According to r2SCAN+rVV10, single Ga atom on freestanding 1T-SnS2 monolayer with one S vacancy in the top S layer (initial adsorption site, atom arriving from below) has a Bader charge of Ga of 0.65 e, a Hirshfeld moment of Ga of 0.02 μB, a net spin moment of 1 μB and a shortest Ga-S distance of 2.58 Å. According to PBEsol, the band of the bend of OH bonded to Hf and Zr (the 2nd highest in wavenumber of 3 such; one mode per cell) at the reacting site after the step O-H* + HfCl4 → O-HfCl3* + HCl on hydroxylated (-111) surface of monoclinic ZrO2 with 4.5 bridging OH groups per nm² (cell area 1.3 nm²) (remark: such values missed their lab check in r2SCAN+rVV10; the product may have lower forms; less sure, as it couples to atoms that were held) has a harmonic wavenumber of 581 cm-1. According to RPBE//r2SCAN+rVV10, the reaction Cl(g) → Cl(surface) on InP(110) + 12.2 Cl/nm² (adsorbed on the bare surface) (1.47 nm² surface cell) (remark: r2SCAN+rVV10 missed its lab check on metals; a rebuilt layer, which a real surface needn't reach) has a mean reaction energy (from zero up to this coverage) of -2.53 eV. At the rev-vdW-DF2 level, CHC(C)OH* → CHC(C)O* + H* on Rh(211) (remark: this method missed its lab check) shows an activation barrier from the adsorbed reactant of 0.77 eV. At the r2SCAN+rVV10 level, a Cl atom (bonded to Si, and to Hf of the surface; Cl-Si 2.32 Å, Cl-surface Hf 2.68 Å) of intact adsorbed Si(nPr)Cl3 on hydroxylated m-HfO2(-111) with terminal and bridging OH coverages of 2.3 and 2.3 nm⁻² (coverage 0.76 × 10¹⁴ cm⁻²) (remark: at best metastable, as a reacted form is lower) shows a height above the adsorbate-free surface's top heavy atom of 0.8 Å. At the ωB97M-V//ωB97X-D3(BJ) level, the GaCl2(OH2) + Cl⁻ channel of DEA to gaseous GaCl3(OH2) (remark: not checked against measurements) shows a thermochemical threshold energy at 0 K of 0.72 eV. At the RPBE//rev-vdW-DF2 level, the reaction 2 Ni(CO)4(g) + 1/2 Si2H6(g) → Ni2Si(s) + 8 CO(g) + 3/2 H2(g) (remark: this method missed its lab check, putting depositions too far uphill) shows an electronic reaction energy of 3.69 eV, a reaction free energy with each gas at 1 bar (200 °C) of -1.13 eV, a reaction free energy with each gas at 1 bar (300 °C) of -2.05 eV and a reaction free energy with each gas at 1 bar (400 °C) of -2.95 eV. At the rev-vdW-DF2 level, Ni(CO)4 on the mixed nickel/silicon-terminated NiSi (111) surface (remark: this method missed its lab check; some starts fell apart, so it may be short-lived) shows an adsorption energy (negative if bound) of -1.15 eV and a formation energy (against Ni(s), CH4(g), H2O(g) and H2(g)) of 7.01 eV. At the HSE06 (partly with r2SCAN force constants) + T-matrix and Boltzmann transport level, Cd on Zn's site in wurtzite ZnO in P63mc (neutral, 1e20 defects/cm³) (remark: the same calculation in r2SCAN missed its lab check) shows a mean phonon-defect scattering rate from the mass change alone (1.5 THz) of 0.59 ns⁻¹, a mean phonon-defect scattering rate from the mass change alone (2 THz) of 2.8 ns⁻¹, a mean phonon-defect scattering rate from the mass change alone (3 THz) of 26 ns⁻¹ and a mean phonon-defect scattering rate from the mass change alone (4 THz) of 17 ns⁻¹. According to HSE06 ΔSCF on r2SCAN+rVV10 geometries, a surface O atom (bonded to Si, and to Al of the adsorbate; 0.3 Å below the adsorbate-free surface's top heavy atom) beside the adsorbed product of the step O-AlMe2* + H → O-AlMe* + CH4 (earlier: AlMe3 monomer binds at O-H and loses Me as CH4) on (101)-oriented α-cristobalite SiO2 with a single-silanol surface concentration of 4.9 × 10¹⁴ cm⁻² (coverage 0.61 × 10¹⁴ cm⁻²) (remark: its lab check passed, but had no case like this; the product may have lower forms) has a core-level O 1s binding energy (from the vacuum level of the adsorbate-free surface, calibrated to one measured line) of 536.56 eV and a core-level O 1s binding-energy shift (relative to the substrate's own line) of -1.39 eV. At the PBEsol on HSE06 geometries level, a Cu atom occupying an In lattice site (Cu_In) in cubic In2O3 (charge -1, spin 1/2, on the In site with 6 O at a mean 2.19 Å, about C2 symmetry, nucleus: In with 6 O at 2.13 to 2.23 Å, 3.72 Å from the atom with the most spin, mean of 2 alike) (remark: the isotropic part lacks core polarization) shows an isotropic ¹¹⁵In hyperfine coupling a of -21.9 MHz and an axial ¹¹⁵In hyperfine coupling b (A∥ = a + 2b) of 1.70 MHz. According to r2SCAN+rVV10, a C atom (in C5CrO5; bonded to O and Cr) of reacted Cr(CO)6 (split into C5CrO5 (on Cu) and CO (on Cu)) on adsorbate-free Cu(111) (coverage 1.14 × 10¹⁴ cm⁻²) (remark: other products may be lower) has a bond length C-O of 1.14 Å, a bond length C-Cr of 1.84 Å and a height above the adsorbate-free surface's top heavy atom of 4.0 Å. At the r²SCAN level, interstitial O in loosely packed, low-density amorphous InGaZnO4 (5.24 g/cm³) (at a site where it rests at charge 0 as a peroxide ion, with O bonded to Ga at 1.91 Å, Ga at 1.95 Å, and O bonded to In at 2.17 Å) (remark: a learned potential made the glass; not checked against measurements, and a related check on crystals missed; a single hole may be bound too weakly; one site in one model; a lower form of another sort isn't counted) shows a transition level below conduction band (0/-1) of 0.55 eV, a transition level below conduction band (-1/-2) of 1.13 eV, a transition level above valence band (0/-1) of 0.91 eV and a transition level above valence band (-1/-2) of 0.33 eV. According to LAK + Landauer transport, L12 Al3Sc Σ5 (310)[001] STGB containing Si substituted for Sc (areal solute density 0.95 atoms/nm²) (remark: the same calculation in r2SCAN missed its lab check on pure metals' clean boundaries; may not be converged) has a specific resistance added to the clean boundary's of 0.1 fΩ m², a specific resistance of 1.91 fΩ m², a mean electron reflection probability of 52.4 % and a Landauer conductance per area of 0.2747 ×10¹⁵ S/m². According to rev-vdW-DF2//r2SCAN+rVV10, the reaction C6H18NSi2* + H2O → SiMe3(NHSiMe3) + OH* at a full inhibitor layer of hexamethyldisilazane (bound by SiMe3(NHSiMe3) → Si2C6H18N* + ½ H2; 2.0 per nm²) on clean tungsten (110) surface (1.48 nm² supercell) (remark: r2SCAN+rVV10 missed its lab check on layers' densities and losses; a higher saddle may lie on the way; some of the layer's molecules broke further as it was packed) has a transition-state energy (relative to the separated reactants) of 0.23 eV. At the scalar-relativistic Hartree-Fock level, an isolated Li⁰–Co⁰ atom pair (lowest electronic state found, head-on collision, vs. center-of-mass energy) (remark: not checked against measurements) shows a distance of closest approach (at 3000 eV) of 0.1513 Å.